Task: estimate the DFT-r2SCAN result for Hf3Co2IrGa3 (P-62m).
Answer: resistivity × MFP, worst axis 24.1 ×10⁻¹⁶ Ω m² and degree of transport spin polarisation 12 %